Simulation summary

At the DFT-r2SCAN level, Pd4Sn (I4/m) shows a degree of current spin polarization (negative when minority-spin dominated) of 0.00 %, a minimum plasma energy ħω_p over all directions of 5.82 eV, an ω_p (maximum over directions) of 6.03 eV, a resistivity–mean free path product of 10.1 10⁻¹⁶ Ω m², a best-axis resistivity scaling figure of merit ρ_0 × λ of 10.0 10⁻¹⁶ Ω m² and a (ρλ)_max (worst axis) of 10.2 10⁻¹⁶ Ω m².
At the r2SCAN+rVV10 level, CaSn2Sb2 (R-3m) shows a degree of current spin polarization (negative when minority-spin dominated) of 0.00 %, an rms Fermi velocity of 4.77 10⁵ m/s, a minimum plasma energy ħω_p over all directions of 0.83 eV, a resistivity–mean free path product of 200.1 10⁻¹⁶ Ω m², a best-axis resistivity scaling figure of merit ρ_0 × λ of 173.1 10⁻¹⁶ Ω m² and a (ρλ)_max (worst axis) of 291.0 10⁻¹⁶ Ω m².
According to r2SCAN+rVV10, In3Te2 (R-3m) has a degree of current spin polarization (negative when minority-spin dominated) of 0.00 %, an rms Fermi velocity of 7.07 10⁵ m/s, a minimum plasma energy ħω_p over all directions of 3.36 eV, a resistivity–mean free path product of 23.7 10⁻¹⁶ Ω m², a best-axis resistivity scaling figure of merit ρ_0 × λ of 17.0 10⁻¹⁶ Ω m² and a (ρλ)_max (worst axis) of 29.6 10⁻¹⁶ Ω m².
According to DFT-r2SCAN, CsBa2Bi2O7 (I4mm) has a degree of current spin polarization (negative when minority-spin dominated) of 0.00 %, a minimum plasma energy ħω_p over all directions of 0.04 eV, an ω_p (maximum over directions) of 2.94 eV, a resistivity–mean free path product of 64.6 10⁻¹⁶ Ω m², a best-axis resistivity scaling figure of merit ρ_0 × λ of 43.1 10⁻¹⁶ Ω m² and an rms Fermi velocity of 5.77 10⁵ m/s.
According to DFT-r2SCAN, Ba3Ta4O12 (Im-3m) has a degree of current spin polarization (negative when minority-spin dominated) of 0.00 %.
According to DFT-r2SCAN, Na2In3Ge (P3m1) has a degree of current spin polarization (negative when minority-spin dominated) of 0.00 %, a minimum plasma energy ħω_p over all directions of 2.95 eV, an ω_p (maximum over directions) of 3.73 eV, a resistivity–mean free path product of 27.1 10⁻¹⁶ Ω m², a best-axis resistivity scaling figure of merit ρ_0 × λ of 24.0 10⁻¹⁶ Ω m² and a (ρλ)_max (worst axis) of 36.6 10⁻¹⁶ Ω m².
At the DFT-r2SCAN level, rock-salt VC shows a degree of current spin polarization (negative when minority-spin dominated) of 0.00 %, a minimum plasma energy ħω_p over all directions of 6.31 eV, an ω_p (maximum over directions) of 6.31 eV, a resistivity–mean free path product of 6.4 10⁻¹⁶ Ω m², a best-axis resistivity scaling figure of merit ρ_0 × λ of 6.4 10⁻¹⁶ Ω m² and a (ρλ)_max (worst axis) of 6.4 10⁻¹⁶ Ω m².
At the DFT-r2SCAN level, Li6Au3In (P21/m) shows a degree of current spin polarization (negative when minority-spin dominated) of 0.00 %, a minimum plasma energy ħω_p over all directions of 2.83 eV, an ω_p (maximum over directions) of 4.27 eV, a resistivity–mean free path product of 22.6 10⁻¹⁶ Ω m², a best-axis resistivity scaling figure of merit ρ_0 × λ of 16.3 10⁻¹⁶ Ω m² and a (ρλ)_max (worst axis) of 32.8 10⁻¹⁶ Ω m².